With r2SCAN meta-GGA, we obtain for NiPt (R-3m) a reflectance (450 nm) of 67 %, a reflectance (550 nm) of 71 %, a reflectance (633 nm) of 72 % and a reflectance (650 nm) of 73 %.

Calculations on B6 Ca3 Rh8 (Fmmm, #69) with r2SCAN meta-GGA yield a reflectance (450 nm) of 45 %, a reflectance (550 nm) of 47 %, a reflectance (633 nm) of 48 % and a reflectance (650 nm) of 48 %.

Calculations on S4 Sc3 (C2/m, #12) with r2SCAN meta-GGA yield a reflectance (450 nm) of 23 %, a reflectance (550 nm) of 17 %, a reflectance (633 nm) of 14 % and a reflectance (650 nm) of 13 %.

With r2SCAN meta-GGA, we obtain for C1 Mg1 Mn1 Sc2 (P4/mmm, #123) a reflectance (450 nm) of 44 %, a reflectance (550 nm) of 47 %, a reflectance (633 nm) of 51 % and a reflectance (650 nm) of 49 %.

With r2SCAN meta-GGA, we obtain for Cr1 Ru2 Zn1 (P4/mmm, #123) a reflectance (450 nm) of 63 %, a reflectance (550 nm) of 61 %, a reflectance (633 nm) of 66 % and a reflectance (650 nm) of 66 %.

Calculations on Ag5 Al2 Sr1 (Immm, #71) with r2SCAN meta-GGA yield a reflectance (450 nm) of 71 %, a reflectance (550 nm) of 81 %, a reflectance (633 nm) of 84 % and a reflectance (650 nm) of 83 %.

With r2SCAN meta-GGA, we obtain for CaRhSb2 (P4/nmm) a reflectance (450 nm) of 45 %, a reflectance (550 nm) of 61 %, a reflectance (633 nm) of 58 % and a reflectance (650 nm) of 58 %.

Calculations on Ag4 Ba1 Ge1 (Cmcm, #63) with r2SCAN meta-GGA yield a reflectance (450 nm) of 53 %, a reflectance (550 nm) of 57 %, a reflectance (633 nm) of 60 % and a reflectance (650 nm) of 60 %.